Calculated properties

Task: estimate the r²SCAN+rVV10 result for IrTi4Al5 (P4/mmm).
Answer: volume 15.6 Å³ per atom

Q: What does HSE06 give for LiFe$_2$B$_2$ (I4/mmm) (lattice fixed to that of MgFe$_2$B$_2$)?
A: The net magnetic moment is 0.00 μB per atom.